{"formula": "InAu3", "sg": "#59", "case": "+1.5% (001) biaxial strain", "xc": "vdW-DF-cx", "density of states within about 0.2 eV of the Fermi energy [states/eV per atom]": 0.321}
{"formula": "Hf2MnNi2", "sg": "Immm", "xc": "GGA-PBEsol", "density of states within about 0.2 eV of the Fermi energy [states/eV per atom]": 1.136, "spin polarization ratio near the Fermi energy [%]": -5.53, "largest on-site spin moment [μ_B]": 2.401}